DFT results

Within detailed balance with unit sticking on rev-vdW-DF2, the SiF₂ adsorbate on Mo(111) (remark: this method missed its lab check on binding energies) is found to have a log10 of the desorption rate constant in s⁻¹ (200 °C) of -14.1, a log10 of the desorption rate constant in s⁻¹ (300 °C) of -8.7 and a log10 of the desorption rate constant in s⁻¹ (400 °C) of -4.9.

Within detailed balance with unit sticking on rev-vdW-DF2, NH₃ on Si-terminated Mo₅Si₃(110) (remark: this method missed its lab check on binding energies) is found to have a log10 of the desorption rate constant in s⁻¹ (200 °C) of 6.7, a log10 of the desorption rate constant in s⁻¹ (300 °C) of 8.2 and a log10 of the desorption rate constant in s⁻¹ (400 °C) of 9.2.

Rh(211) with adsorbed cyclo-C(CH₂)CHCHCHCH was studied in detailed balance with unit sticking on optB88-vdW//rev-vdW-DF2 (remark: the same calculation in rev-vdW-DF2 missed its lab check on binding energies), where its log10 of the desorption rate constant in s⁻¹ (200 °C) equals -19.4, its log10 of the desorption rate constant in s⁻¹ (300 °C) equals -12.8 and its log10 of the desorption rate constant in s⁻¹ (400 °C) equals -8.3.

Within detailed balance with unit sticking on rev-vdW-DF2, the CH₂CHOH adsorbate on Ir(111) (remark: this method missed its lab check on binding energies) is found to have a log10 of the desorption rate constant in s⁻¹ (200 °C) of 2.7, a log10 of the desorption rate constant in s⁻¹ (300 °C) of 5.4 and a log10 of the desorption rate constant in s⁻¹ (400 °C) of 7.3.

Within detailed balance with unit sticking on rev-vdW-DF2, SiH₃Cl(ads) on Si-terminated WSi₂(112), tetragonal phase (remark: this method missed its lab check on binding energies) is found to have a log10 of the desorption rate constant in s⁻¹ (200 °C) of 11.9, a log10 of the desorption rate constant in s⁻¹ (300 °C) of 12.3 and a log10 of the desorption rate constant in s⁻¹ (400 °C) of 12.6.

Within detailed balance with unit sticking on optB88-vdW//rev-vdW-DF2, the SiCl₃CH₃ adsorbate on W(110) (remark: the same calculation in rev-vdW-DF2 missed its lab check on binding energies) is found to have a log10 of the desorption rate constant in s⁻¹ (200 °C) of 9.4, a log10 of the desorption rate constant in s⁻¹ (300 °C) of 10.5 and a log10 of the desorption rate constant in s⁻¹ (400 °C) of 11.3.

Within detailed balance with unit sticking on rev-vdW-DF2, Al(EtCp)I2 adsorbed on Al/Co-terminated CoAl(110) (remark: this method missed its lab check on binding energies; a bond is so stretched that an adsorbate may be little more than its pieces; some starts fell apart, so it may be short-lived) is found to have a log10 of the desorption rate constant in s⁻¹ (200 °C) of -24.2, a log10 of the desorption rate constant in s⁻¹ (300 °C) of -16.5 and a log10 of the desorption rate constant in s⁻¹ (400 °C) of -11.2.

CH₃OH adsorbed on the N/Ti termination of TiN(100) was studied in detailed balance with unit sticking on r2SCAN+rVV10//rev-vdW-DF2 (remark: the same calculation in rev-vdW-DF2 missed its lab check on binding energies), where its log10 of the desorption rate constant in s⁻¹ (200 °C) equals 8.1, its log10 of the desorption rate constant in s⁻¹ (300 °C) equals 9.4 and its log10 of the desorption rate constant in s⁻¹ (400 °C) equals 10.3.

MoOBr₄/MoSi₂(110) (tetragonal phase, Mo/Si-terminated) was studied in detailed balance with unit sticking on rev-vdW-DF2 (remark: this method missed its lab check on binding energies), where its log10 of the desorption rate constant in s⁻¹ (200 °C) equals -40.6, its log10 of the desorption rate constant in s⁻¹ (300 °C) equals -30.5 and its log10 of the desorption rate constant in s⁻¹ (400 °C) equals -23.3.

Within detailed balance with unit sticking on RPBE//rev-vdW-DF2, AlCpCl2 adsorbed on Al-terminated Al3Ti(110) (remark: the same calculation in rev-vdW-DF2 missed its lab check on binding energies) is found to have a log10 of the desorption rate constant in s⁻¹ (200 °C) of 8.8, a log10 of the desorption rate constant in s⁻¹ (300 °C) of 10.3 and a log10 of the desorption rate constant in s⁻¹ (400 °C) of 11.3.

Within detailed balance with unit sticking on RPBE//rev-vdW-DF2, O₂ adsorbed on the Al/Sc termination of Al₃Sc(111) (remark: the same calculation in rev-vdW-DF2 missed its lab check on binding energies; some starts fell apart, so it may be short-lived) is found to have a log10 of the desorption rate constant in s⁻¹ (200 °C) of -13.8, a log10 of the desorption rate constant in s⁻¹ (300 °C) of -8.5 and a log10 of the desorption rate constant in s⁻¹ (400 °C) of -4.9.

Pt(CH3)2(cod) adsorbed on Si-terminated PtSi(011) (axes b < a < c) (cod: 1,5-cyclooctadiene) was studied in detailed balance with unit sticking on r2SCAN+rVV10//rev-vdW-DF2 (remark: the same calculation in rev-vdW-DF2 missed its lab check on binding energies), where its log10 of the desorption rate constant in s⁻¹ (200 °C) equals -7.5, its log10 of the desorption rate constant in s⁻¹ (300 °C) equals -3.0 and its log10 of the desorption rate constant in s⁻¹ (400 °C) equals 0.2.

Within detailed balance with unit sticking on optB88-vdW//rev-vdW-DF2, PH3 adsorbed on Al/Ni-terminated NiAl(110) (remark: the same calculation in rev-vdW-DF2 missed its lab check on binding energies) is found to have a log10 of the desorption rate constant in s⁻¹ (200 °C) of 7.0, a log10 of the desorption rate constant in s⁻¹ (300 °C) of 8.5 and a log10 of the desorption rate constant in s⁻¹ (400 °C) of 9.4.

the C₆H₆ adsorbate on Ru(101̄1) was studied in detailed balance with unit sticking on rev-vdW-DF2 (remark: this method missed its lab check on binding energies), where its log10 of the desorption rate constant in s⁻¹ (200 °C) equals -11.5, its log10 of the desorption rate constant in s⁻¹ (300 °C) equals -6.5 and its log10 of the desorption rate constant in s⁻¹ (400 °C) equals -3.0.

Within detailed balance with unit sticking on rev-vdW-DF2, Zr(N(CH3)2)4 adsorbed on Si-terminated ZrSi2(021) (axes c < a < b) (remark: this method missed its lab check on binding energies) is found to have a log10 of the desorption rate constant in s⁻¹ (200 °C) of 0.5, a log10 of the desorption rate constant in s⁻¹ (300 °C) of 4.4 and a log10 of the desorption rate constant in s⁻¹ (400 °C) of 7.2.

H₂ on Ni-terminated δ-Ni₂Si(100), indexed with b < a < c was studied in detailed balance with unit sticking on rev-vdW-DF2 (remark: this method missed its lab check on binding energies), where its log10 of the desorption rate constant in s⁻¹ (200 °C) equals 9.0, its log10 of the desorption rate constant in s⁻¹ (300 °C) equals 9.9 and its log10 of the desorption rate constant in s⁻¹ (400 °C) equals 10.6.